Simulation summary

- individual Mn atom on the (0001) surface of Os: r²SCAN+rVV10 shortest distance to an Os atom at the transition state of the lowest-barrier hop 2.51 angstrom, h_TS of the easiest hop (zero at the clean surface's outermost atom) 2.07 angstrom, Bader partial charge at the lowest-barrier hop's transition state 0.69 e, magnitude of the Hirshfeld atomic spin population N↑ − N↓ of the adatom at the easiest hop's saddle point 4.45 μ_B